Simulation summary

H2 adsorbate on Mo(111) | RPBE//rev-vdW-DF2 (remark: the same calculation in rev-vdW-DF2 missed its lab check) | adsorption energy (negative if bound): -0.03 eV
Cr(acac)3 adsorbed on α-cristobalite SiO2(101) with 4.9 single silanols per nm², associative (non-dissociative) adsorption at 0.61 nm⁻² | rev-vdW-DF2//r2SCAN+rVV10 (remark: the same calculation in r2SCAN+rVV10 missed its lab check) | adsorption energy (negative if bound): -1.29 eV
ZrCl4 adsorbed on bare monoclinic HfO2(-111), coverage 0.76 per nm², intact | RPA@PBEsol//r2SCAN+rVV10 (remark: not checked against measurements; partly dissociated, with a bond stretched by over 18%) | adsorption energy (negative if bound): -3.28 eV
NH3 adsorbed on bare β-Si3N4(0001), coverage 0.67 per nm², intact | RPBE-D3//r2SCAN+rVV10 (remark: not checked against measurements; the surface is metastable, as it has a lower form) | adsorption energy (negative if bound): -2.55 eV
GaMe3 adsorbed on Ru(0001), with a quarter layer of O in hcp hollows (2×2), associative (non-dissociative) adsorption at 0.99 nm⁻² | vdW-DF2 (remark: not checked against measurements; at best metastable, as a reacted form is lower in r2SCAN+rVV10) | adsorption energy (negative if bound): -0.79 eV
CO adsorbed on bare Si(100), with buckled dimers (p(2×2)), coverage 0.85 per nm², intact | RPA+rSE@PBEsol//r2SCAN+rVV10 (remark: the same calculation in CCSD(T)-corrected RPA+rSE missed its lab check) | adsorption energy (negative if bound): -0.74 eV
isobutane adsorbed on hydroxylated α-Al2O3(0001), with 15.3 bridging OH per nm², associative (non-dissociative) adsorption at 0.73 nm⁻² | RPBE-D3//r2SCAN+rVV10 (remark: not checked against measurements) | adsorption energy (negative if bound): -0.43 eV
CO adsorbed on bare TiN(100), coverage 0.86 per nm², intact | RPA@PBEsol//r2SCAN+rVV10 (remark: not checked against measurements; the program warned about an electronic state) | adsorption energy (negative if bound): -0.42 eV
SiH2Br2 adsorbate on the silicon-terminated (111) face of TiSi2 in the C54 structure | optB88-vdW//rev-vdW-DF2 (remark: the same calculation in rev-vdW-DF2 missed its lab check; some starts fell apart, so it may be short-lived) | adsorption energy (negative if bound): -0.56 eV | formation energy (against HBr(g), SiH4(g) and H2(g)): -2.13 eV
Ir(EtCp)(cod) adsorbed on Ir(211), cod: 1,5-cyclooctadiene | rev-vdW-DF2 (remark: this method missed its lab check) | adsorption energy (negative if bound): -4.35 eV | formation energy (against Ir(s), CH4(g) and H2(g)): 11.04 eV
Cl2 adsorbate on a clean TiO2(101) substrate (anatase phase), associative (non-dissociative) adsorption at 0.86 nm⁻² | rev-vdW-DF2//r2SCAN+rVV10 (remark: not checked against measurements) | adsorption energy (negative if bound): -0.36 eV
benzotriazole adsorbed on bare RuO2(110), coverage 0.85 per nm², intact | rev-vdW-DF2 (remark: the same calculation in r2SCAN+rVV10 missed its lab check; at best metastable, as a reacted form is lower in r2SCAN+rVV10) | adsorption energy (negative if bound): -2.13 eV
HNMe2 adsorbed on hydroxylated β-Ga2O3(010), with 5.8 terminal OH and 5.8 bridging OH per nm², associative (non-dissociative) adsorption at 0.73 nm⁻² | ωB97M-V//r2SCAN+rVV10 (remark: not checked against measurements) | adsorption energy (negative if bound): -1.31 eV
SiMe3Cl adsorbed on diamond(100)-(2×1), with one H on each dimer atom, associative (non-dissociative) adsorption at 0.99 nm⁻² | HSE06-D3//r2SCAN+rVV10 (remark: not checked against measurements) | adsorption energy (negative if bound): -0.40 eV